Simulation summary

Formula; Space group; Method; Calculated Eg [eV]
SrAl2GeO6; C2/m; HSE06; 6.03